Simulation summary

Crystal, Method, Inverse screening radius [Å⁻¹]
rock-salt MgS, a fit to the RPA's screening (on r2SCAN's bands), 1.29